{"formula": "SrCo3Ge2", "sg": "P6/mmm", "xc": "PBEsol", "electronic density of states near the Fermi level (within about 0.4 eV) [states/eV per atom]": 0.969}
{"formula": "La2YNi2B2N3", "sg": "I4/mmm", "xc": "rMS-RPBEl", "electronic density of states near the Fermi level (within about 0.4 eV) [states/eV per atom]": 0.398}
{"formula": "ordered IrIn0.5Ga0.5", "sg": "P4/mmm", "case": "Al substitutional on Ga, 1 in 8", "xc": "PBEsol", "electronic density of states near the Fermi level (within about 0.4 eV) [states/eV per atom]": 0.330}
{"formula": "CrCu3Se4", "sg": "P-43m", "xc": "LDA", "electronic density of states near the Fermi level (within about 0.4 eV) [states/eV per atom]": 0.344, "spin polarization near the Fermi level [%]": 87.39, "highest spin magnetic moment among all atomic sites [μB]": 1.547}
{"formula": "Th3Pt4", "sg": "R-3", "xc": "HSE06", "electronic density of states near the Fermi level (within about 0.4 eV) [states/eV per atom]": 0.482}
{"formula": "Sr2Pt3AgSn4", "sg": "P-4m2", "case": "Pd substituting for Pt (4-fold site), 1 in 12", "xc": "PBEsol", "electronic density of states near the Fermi level (within about 0.4 eV) [states/eV per atom]": 0.459}
{"formula": "ZrFe5Ga7", "sg": "C2", "case": "neutral Ga vacancy (next to 6 Fe, 7 Ga and 1 Zr), 26-atom cell", "xc": "PBEsol", "remark": "doubtful: it relaxed to a cell whose proportions differ from the given one's by over 8%", "electronic density of states near the Fermi level (within about 0.4 eV) [states/eV per atom]": 0.617, "spin polarization near the Fermi level [%]": -21.91, "total magnetization of the cell [μB]": 15.28, "highest spin magnetic moment among all atomic sites [μB]": 1.979}
{"formula": "ScNbSi", "sg": "P4/nmm", "case": "neutral Sc vacancy, 24-atom cell", "xc": "r2SCAN", "electronic density of states near the Fermi level (within about 0.4 eV) [states/eV per atom]": 0.646}
{"formula": "Mg4In3", "sg": "P6_3/m", "case": "Si substitutional on In, 8.33% Si", "xc": "vdW-DF-C09", "electronic density of states near the Fermi level (within about 0.4 eV) [states/eV per atom]": 0.404}
{"formula": "LiTl2TiCl6", "sg": "R-3", "case": "neutral Tl vacancy, 40-atom cell", "xc": "HSE06", "electronic density of states near the Fermi level (within about 0.4 eV) [states/eV per atom]": 0.034, "spin polarization near the Fermi level [%]": 36.02, "total magnetization of the cell [μB]": 3, "highest spin magnetic moment among all atomic sites [μB]": 0.862}
{"formula": "ordered CdS0.2Te0.8", "sg": "C2/m", "xc": "PBEsol", "electronic density of states near the Fermi level (within about 0.4 eV) [states/eV per atom]": 0.332}
{"formula": "LaCoAl", "sg": "Pbcm", "case": "Pd substitutional on Co, 1 in 8", "xc": "HISS", "remark": "doubtful: it relaxed to a cell whose proportions differ from the given one's by over 8%", "electronic density of states near the Fermi level (within about 0.4 eV) [states/eV per atom]": 0.338}
{"formula": "Ag", "xc": "LDA", "remark": "doubtful", "electronic density of states near the Fermi level (within about 0.4 eV) [states/eV per atom]": 0.291}
{"formula": "ZrNb2MoS8", "sg": "P3m1", "case": "neutral Mo antisite on the S site (site 4 of 8), 36-atom cell", "xc": "mBEEF", "remark": "doubtful: a label or description may not fit the structure that was computed", "electronic density of states near the Fermi level (within about 0.4 eV) [states/eV per atom]": 0.330, "spin polarization near the Fermi level [%]": 19.75, "total magnetization of the cell [μB]": 1.638, "highest spin magnetic moment among all atomic sites [μB]": 2.102}
{"formula": "TiPtAl", "sg": "P6_3/mmc", "case": "neutral Al antisite on the Ti site, 36-atom cell", "xc": "WC", "electronic density of states near the Fermi level (within about 0.4 eV) [states/eV per atom]": 0.724}
{"formula": "ordered Ge0.4Si0.6C", "sg": "P1", "xc": "HSE06", "electronic density of states near the Fermi level (within about 0.4 eV) [states/eV per atom]": 0.102}
{"formula": "BaPdP", "sg": "P2_13", "case": "neutral Ba vacancy, 24-atom cell", "xc": "HISS", "electronic density of states near the Fermi level (within about 0.4 eV) [states/eV per atom]": 0.351}
{"formula": "Mg4Au2Sn", "sg": "R-3m", "xc": "HSE06", "electronic density of states near the Fermi level (within about 0.4 eV) [states/eV per atom]": 0.284}
{"formula": "Ru2Ni3PtAl6", "sg": "P4/mmm", "case": "Fe substitutional on Ru, 1 in 8", "xc": "HSE06", "electronic density of states near the Fermi level (within about 0.4 eV) [states/eV per atom]": 0.242}
{"formula": "CdO", "sg": "Fm-3m", "case": "Sr substitutional on Cd, 1 in 16", "xc": "PBEsol", "remark": "doubtful: the average over energy may be far from the value at the Fermi level itself, and can even change the other way", "electronic density of states near the Fermi level (within about 0.4 eV) [states/eV per atom]": 0.287}
{"formula": "Ti3Nb2Al2C3", "sg": "R-3m", "case": "neutral Nb vacancy, 40-atom cell", "xc": "PBEsol", "electronic density of states near the Fermi level (within about 0.4 eV) [states/eV per atom]": 0.414}
{"formula": "Y3Ag2Ga", "sg": "C2/m", "xc": "r2SCAN", "electronic density of states near the Fermi level (within about 0.4 eV) [states/eV per atom]": 0.750, "Voigt–Reuss–Hill shear modulus [GPa]": 30.62, "Young's modulus (Voigt–Reuss–Hill average) [GPa]": 80.44, "Hill-averaged Poisson ratio": 0.314, "longitudinal sound velocity vl (polycrystalline) [km/s]": 4.168, "transverse wave speed cT in a polycrystalline solid [km/s]": 2.172}
{"formula": "ZrPd3", "sg": "I4/mmm", "case": "neutral Pd vacancy (site 2 of 2), 32-atom cell", "xc": "HSE06", "electronic density of states near the Fermi level (within about 0.4 eV) [states/eV per atom]": 0.303}
{"formula": "Sn3Si4", "sg": "C2/m", "xc": "mTASK", "electronic density of states near the Fermi level (within about 0.4 eV) [states/eV per atom]": 0.007}